{"formula": "C on O's site with added H near the interface of amorphous Al2O3 on amorphous InGaZn4O7", "case": "0.3 Å into the amorphous Al2O3 from interface 1", "xc": "HSE06", "remark": "one site in one model; shallow levels aren't counted; the passivant doesn't stay bonded at the defect; a nearby site is lower; a lower state of another sort isn't counted; includes a wider rearrangement of the stack", "lowest-formation-energy charge state with the Fermi level at the valence band edge of amorphous InGaZn₄O₇ [e]": 7, "equilibrium defect charge in the n-type limit, EF = EC of amorphous InGaZn₄O₇ [e]": -1}
{"formula": "reaction Ru(dmpd)2* + O* → Ru(dmpd)* + CH3C(CH2)CHC(CH2)(CH3)O* on Ru(10-15) precovered with 5.9 O per nm²", "case": "1.69 nm² cell, dmpd: 2,4-dimethylpentadienyl", "xc": "rev-vdW-DF2", "remark": "the layer rearranges into a higher form than its reference, and a lower one may exist; the search may have missed a lower arrangement of the layer; DFT didn't follow the whole path", "TS Ru···C distance (bond cleavage) [Å]": 2.45, "carbon-oxygen distance in the activated complex (bond being formed) [Å]": 3.75, "abs(ν_imag) at the TS, rigid slab [cm⁻¹]": 86, "net Bader charge on the adsorbate in the activated complex [e]": -0.89, "zero-point vibrational energy correction to the forward reaction barrier [eV]": 0.02}
{"formula": "amorphous 5:1:6 indium-gallium-zinc oxide", "case": "18 O atoms (those within 4 Å of the defect) at an O vacancy with one H 3.7 Å away (charge -1; as H on metal; the missing O was bonded to 2 In and 2 Zn; the metals nearest to the vacant site are Zn at 1.8 Å, In at 2.0 Å, Zn at 2.3 Å, In at 2.7 Å and In at 3.4 Å)", "xc": "r2SCAN", "remark": "not checked against measurements; a learned potential made the glass; it may ionize in a larger cell; metals trap two of the electrons, and in HSE06 such forms are almost never as stable as charge +1; without the cell's charged background, about 0.2 eV higher per unit of positive charge", "mean initial-state ΔEB(O 1s) relative to the same atoms with no defect [eV]": -0.14}
{"formula": "gaseous SnMe", "case": "name: methyltin", "xc": "binary-encounter-Bethe (BEB) theory on G0W0 levels//ωB97X-D3(BJ)", "remark": "not checked against measurements", "total electron ionization cross section at 50 eV [Å²]": 8.71, "total electron ionization cross section at 70 eV [Å²]": 8.46, "total electron ionization cross section at 100 eV [Å²]": 7.67, "total electron ionization cross section at 200 eV [Å²]": 5.54, "total electron ionization cross section at 500 eV [Å²]": 3.03, "total electron ionization cross section at 1000 eV [Å²]": 1.78}
{"formula": "am-SiO₂ with a surface OH concentration of 4.1 per nm²", "case": "N atom (in C6H18N3Sn; bonded to 2 C and Sn; one of 3 alike) of the adsorbed product of the step O-H* + Sn(NMe2)4 → O-Sn(NMe2)3* + HNMe2, coverage 0.69 per nm²", "xc": "HSE06 ΔSCF on r²SCAN+rVV10 geometries", "remark": "not checked against measurements; one small patch, and a learned potential made the glass; the surface is metastable, as it has a lower form; the product may have lower forms", "N 1s binding energy shift with respect to N bound to 2 C and one Sn in gas-phase TDMASn [eV]": 0.59}
{"formula": "CoSi₂", "sg": "Fm3̄m", "case": "V_Co–Ar complex, Ar next to 8 Si", "xc": "RPBE on rescaled r²SCAN geometries", "remark": "not checked against measurements", "interstitial Ar–vacancy binding energy without zero-point correction (positive = attractive) [eV]": 1.49, "trapping energy of interstitial argon at the vacancy (positive if trapping is favourable, including r2SCAN zero-point energy) [eV]": 1.48}
{"formula": "m-HfO₂", "case": "C-Ca pair (C(O)–Ca(Hf)), charge 0, spin 1, on the O site with 3 Hf at a mean 2.08 Å, about C1 symmetry, nucleus: Hf with 6 O at 2.10 to 2.17 Å and 1 C at 2.34 Å, 2.34 Å from the atom with the most spin", "xc": "HSE06", "N↑ − N↓ in the atom's Voronoi cell [electrons]": 0.083, "l = 0 projected spin population in the atom's PAW sphere [electrons]": 0.003, "spin-up minus spin-down p occupation in the atom's PAW sphere [electrons]": 0.006, "integrated d spin density inside the atomic PAW sphere [electrons]": 0.059}
{"formula": "HfZrO4", "sg": "Pc", "case": "C on O's site next to W on Hf's site, polar orthorhombic phase, Hf and Zr in alternate (001) planes, charge -1, spin 1/2, on the O site with 1 Hf and 2 Zr at a mean 2.11 Å, about C1 symmetry, nucleus: Zr with 7 O at 2.04 to 2.24 Å, 3.41 Å from the atom with the most spin", "xc": "HSE06", "N↑ − N↓ in the atom's Voronoi cell [electrons]": 0.006, "l = 0 projected spin population in the atom's PAW sphere [electrons]": 0.003, "integrated d spin density inside the atomic PAW sphere [electrons]": 0.004}
{"formula": "cluster of 2 Re atoms on a single layer of 1T-SnS₂", "case": "lowest form found, including any reaction with the surface", "xc": "PBEsol", "remark": "the same calculation in r2SCAN+rVV10 missed its lab check; it reacts with the surface, and a lower structure may well be missing", "formation energy per atom relative to the bulk metal [eV]": 1.91, "binding energy per atom relative to free atoms (positive = bound) [eV]": 6.87}
{"formula": "alpha-Al₂O₃", "sg": "R3̄c", "case": "In incorporated on the Al sublattice (In(Al)), in its lowest form at each charge", "xc": "HSEsol", "remark": "not checked against measurements", "Ω_rel for q = +1 with EF at the valence-band maximum [Å³]": 10.8, "charge-state +1 relaxation volume, Fermi level pinned to the conduction band edge [Å³]": 18.7}
{"formula": "2×1-reconstructed Si(100) slab with both atoms of every dimer singly H-terminated", "case": "F atom (bonded to Ta; F-Ta 1.87 Å; one of 4 alike) of intact adsorbed TaF5, coverage 0.85 per nm²", "xc": "HSE06 ΔSCF on r²SCAN+rVV10 geometries", "remark": "not checked against measurements; less sure, as electrons probably drifted into a level that the hole pulls down", "F 1s binding energy shift with respect to the mean F bonded to Ta in the free TaF₅ molecule (5 atoms) [eV]": -2.52}
{"formula": "Bi adatom at a close-packed Ta(110) step", "xc": "transition-state theory on PBEsol", "remark": "the same calculation in r2SCAN+rVV10 missed its lab check on barriers", "hop frequency per pathway on the terrace at 25 °C [s⁻¹]": 6.4e+06, "hop frequency per pathway on the terrace at 100 °C [s⁻¹]": 7.3e+07, "hop frequency per pathway on the terrace at 250 °C [s⁻¹]": 1.2e+09, "hop frequency per pathway on the terrace at 400 °C [s⁻¹]": 5.4e+09}
{"formula": "(001)-oriented polar orthorhombic ZrO₂ film (space group Pca2_1) between two short-circuited RuAl(110) electrodes", "case": "8 cation planes thick, CsCl-type RuAl strained to fit the film, abrupt single-domain model, polarization counted from cubic fluorite, polarized from bottom to top, with one O moved from the film's outermost layer into the electrode at the bottom interface, one per 80 Å², neutral cell", "xc": "PBEsol with a finer k-mesh on r²SCAN+rVV10 geometries", "remark": "the same calculation in r2SCAN+rVV10 missed its lab check", "energy change on moving that oxygen atom into the electrode [eV]": 2.29}
{"formula": "bare (101̄0) face of GaN", "case": "O atom (in O4Ru; bonded to Ru) of reacted RuO4 (split into O3Ru (on Ga and N) and O (on Ga)), coverage 1.01 per nm²", "xc": "r²SCAN ΔSCF on r²SCAN+rVV10 geometries", "remark": "not checked against measurements; other products may be lower", "initial-state component of the O 1s binding energy shift with respect to O bound to Ru in gaseous RuO₄ [eV]": -1.02}
{"formula": "a C dangling bond (backed by three Si, a C adatom over a second-layer C) near the interface of SiO2 on the polar faces of 4H-SiC", "case": "0.5 Å into the amorphous SiO2 from interface 1, the Si face, (0001), of 4H-SiC against SiO2, total charge +1, reaction: among the atoms of C-H + H on an anion, a step that breaks C-H and C-H and forms C-C, Si-C and H-H", "xc": "r2SCAN", "remark": "one path at one site in one model; the same calculation in HSE06 missed its lab check", "E_initial (ref. neutral dangling bond + H₂(g) + h⁺ at the 4H-SiC VBM) [eV]": -4.02, "energy of the final state relative to the neutral dangling bond, gas-phase H₂ and a hole at the 4H-SiC valence-band edge [eV]": -2.01}
{"formula": "sp²-bonded amorphous BN", "case": "reaction B-N + H2S → B-SH + H-N of one molecule with one B-N bond, at one 1.48 Å bond picked for a low transition state and for a low product, with the attacked B bonded to 3 N, and the leaving N to 3 B at angles of 102° and 143° to the bond", "xc": "r²SCAN on r²SCAN+rVV10 geometries", "remark": "barely checked against measurements; the glass is a bond-switching model; probably about 0.2 eV too low, to judge by coupled cluster on molecules; the highest of 2 saddles", "energy of the transition state with respect to the separated reactants (free molecule and glass) [eV]": 0.53, "ETS − E(lowest state of the molecule beside the bond) [eV]": 0.65}
{"formula": "bare AlN(10-10)", "case": "ordered monolayer of the phosphonic acid C2H7O3P (R-PO(OH)2 → RPO3H* + H*, R = ethyl, H* on a surface anion), 3.24 molecules per nm², 1 per cell", "xc": "r²SCAN+rVV10 on rev-vdW-DF2 geometries", "remark": "this kind of calculation missed its lab check; such changes were mostly too negative; protons moved, so the layer isn't quite the equation's product", "Φ_coated − Φ_uncoated (step in E_vac at zero band bending) [eV]": 0.80}
{"formula": "reaction HfCpCl3* + SiH3* → HfCpCl2* + SiH3Cl* on Si-terminated HfSi(210) (axes b < c < a)", "xc": "r²SCAN+rVV10//rev-vdW-DF2", "remark": "the same calculation in rev-vdW-DF2 missed its lab check", "activation energy Ea (reference: reactants adsorbed separately) [eV]": 0.90}
{"formula": "isolated Au adatom on a 1T-ZrS₂ monolayer", "xc": "r²SCAN+rVV10", "remark": "this method missed its lab check on barriers; may depend on the cell and k-mesh", "adatom migration barrier for hopping in the most favourable direction [eV]": 0.268}
{"formula": "amorphous TiSi2O6", "case": "one HCl molecule, at one cell's bottleneck, in a ring of 3 Ti, 4 Si and 7 O atoms, centred 2.14 Å from the nearest atom of the undisturbed glass, closest contact H to O 1.67 Å", "xc": "transition-state theory on r²SCAN+rVV10", "remark": "not checked against measurements; a learned potential made the glass; may hold only below about 10^5 Pa; for the intact gas, which may also react with the glass; uncertain by an order of magnitude or more; a real film may be far more permeable", "log₁₀[P/(mol m⁻¹ s⁻¹ Pa⁻¹)] (that cell, dilute gas, 25 °C)": -34.0}
{"formula": "amorphous ZrO₂ layer between (001)-oriented TiN electrodes with an additional 5.2 oxygen atoms per square nanometre", "case": "Ti atom (bonded to 3 O at 1.90 to 2.24 Å and 4 N at 2.01 to 2.64 Å; bonded to the added O; 0.5 Å outside the electrode's outer plane) at O on N's site (in the electrode's outer plane) in a stack", "xc": "PBEsol ΔSCF on r²SCAN geometries", "remark": "atoms' shifts narrowly missed their lab check; one small model of the interface", "Ti 2p chemical shift relative to the same atom in the absence of the defect [eV]": 0.10, "initial-state part of the defect-induced Ti 2p BE shift (same atom, with vs. without the defect) [eV]": 0.19, "final-state component of the Ti 2p CLS vs. the same atom in the defect-free cell [eV]": -0.09}
{"formula": "bare (110)-oriented GaAs substrate", "case": "etch step *GaBr + HBr(g) → *GaBr-Br + H (on 1 As), where Br is shared with Ga (HBr splitting its H-Br bond; once the site has reacted with 1 HBr), 1.35 nm² cell", "xc": "rev-vdW-DF2//r²SCAN+rVV10", "remark": "not checked against measurements; a barrierless path may exist; a higher saddle may lie on the way; the molecule first splits at other atoms; the saddle covers only a later part of the step; the saddle covers only part of the step", "reverse activation barrier [eV]": 0.09}
{"formula": "isolated Fe atom on TiN(111) capped with a complete layer of O on the lattice sites of the next N layer", "xc": "transition-state theory on rev-vdW-DF2 with r²SCAN+rVV10's prefactor", "remark": "the same calculation in r2SCAN+rVV10 missed its lab check on barriers; an idealized termination", "rate constant k_hop(25 °C) per path, easiest direction [s⁻¹]": 7.9, "rate constant k_hop(100 °C) per path, easiest direction [s⁻¹]": 1900, "rate constant k_hop(250 °C) per path, easiest direction [s⁻¹]": 940000, "rate constant k_hop(400 °C) per path, easiest direction [s⁻¹]": 3e+07}
{"formula": "bare Pt(111)", "case": "surface Pt atom (bonded to H and 9 Pt; level with the adsorbate-free surface's top heavy atom; one of 4 alike) beside reacted SiH2Cl2 (split into Cl2Si (on Pt) and 2 × H (on Pt)), coverage 0.94 per nm²", "xc": "r²SCAN on r²SCAN+rVV10 geometries", "remark": "other products may be lower", "ground-state QTAIM charge of Pt [e]": -0.03, "Q_Bader of Pt (final state, incl. core-hole charge) [e]": 0.03}
{"formula": "one scandium atom on free-standing monolayer 1H-MoTe₂ with oxygen in place of one tellurium of the upper face", "case": "at its deepest site", "xc": "r²SCAN+rVV10", "remark": "at its deepest site the atom has taken the place of one Mo, which it pushed off", "nearest-neighbor Sc–Te distance [Å]": 2.76}
{"formula": "RuO₂", "sg": "P4₂/mnm", "case": "C diffusing interstitially, at the highest saddle for diffusion in three dimensions, C next to 2 O", "xc": "r2SCAN", "remark": "run without spin, though r2SCAN would give the crystal moments", "Bader charge on C [e]": 1.47, "volume of the C atom's Bader basin [Å³]": 4.1}
{"formula": "Sn-doped monoclinic HfO₂ (P21/c) with 6.25% of cation sites substituted", "case": "clamped to the polar phase's (111) plane at 0% biaxial strain, in its own lowest orientation, one quasi-random Hf30Sn2O64 cell", "xc": "HSE06 on r²SCAN+rVV10 geometries", "remark": "not checked against measurements; the monoclinic phase is strongly distorted", "energy relative to the polar o-phase (Pca2_1) film [meV per formula unit]": -6.9}
{"formula": "amorphous Ga-Zn oxide (Ga:Zn = 1:1)", "case": "Zn atom (bonded to 4 O; 2.53 Å from the defect) (the higher in coupling of 2 such) at an O vacancy holding two H (charge +2; as one H on metal and a hydroxyl; the missing O was bonded to 1 Ga and 2 Zn; nearest metals Ga at 1.7 Å, Zn at 2.1 Å, Zn at 2.1 Å, Zn at 2.9 Å and Zn at 3.8 Å)", "xc": "r2SCAN", "remark": "such values missed their lab check; a learned potential made the glass", "nuclear quadrupole coupling constant C_Q of ⁶⁷Zn [MHz]": -20.9, "quadrupolar asymmetry parameter ηQ": 0.56}
{"formula": "4H-polytype SiC(0001) with every topmost Si atom bearing one OH", "case": "ordered monolayer of the aminosilane C16H21NSi (O-H* + R-SiMe2(NMe2) → O-SiMe2R* + HNMe2, R = biphenyl-4-yl), 2.44 molecules per nm², 1 per cell", "xc": "rev-vdW-DF2", "remark": "this kind of calculation missed its lab check; on the hexagonally stacked one of this polytype's two terraces", "monolayer thickness (top atom of the uncoated surface to top atom of the molecules, excluding H) [Å]": 7.3}
{"formula": "Cl_O defect in a-Ga-Zn-O (Ga/Zn = 1/2)", "case": "at an O site originally bonded to Ga at 1.86 Å, Ga at 1.88 Å, Zn at 1.96 Å, Fermi level at the conduction band minimum, against ½Cl2 and ½O2", "xc": "DD-PBE0", "remark": "a learned potential made the glass; not checked against measurements; one site in one model; includes a lasting rearrangement of the glass", "energy of formation for charge state +1 [eV]": 2.90, "energy of formation for charge state -1 [eV]": 2.67}
{"formula": "amorphous HfO₂ film on a monolayer of MoS₂", "case": "O atom (bonded to 1 O at 1.46 Å and 3 Hf at 2.09 to 2.29 Å; 1.5 Å from the defect's centre; 2.4 Å into the amorphous HfO2 from the interface) at an O dangling bond (backed by three Hf) (charge +1; 1.5 Å into the amorphous HfO2 from the interface) in a stack", "xc": "r²SCAN ΔSCF on HSE06+D3(BJ) geometries", "remark": "atoms' shifts narrowly missed their lab check; one small model of the interface; the defect has rebonded away from its first site", "O 1s core-electron binding energy shift (ΔCEBE), zeroed at the interior average of the amorphous HfO₂ film without the defect [eV]": 2.81}
{"formula": "sinoite (Si₂N₂O)", "case": "B-P pair (B(Si)–P(Si)), charge +1, spin 1/2, about C1 symmetry, nucleus: P with 1 O at 1.56 Å and 3 N at 1.63 to 1.66 Å, part of the defect, 4.17 Å from the atom with the most spin", "xc": "DD-PBE0 on HSE06 geometries", "remark": "not fully relaxed; the isotropic part lacks core polarization", "isotropic ³¹P hyperfine coupling constant [MHz]": 4.75, "³¹P dipolar HFC A_dip (A∥ = A_iso + 2A_dip) [MHz]": 0.84}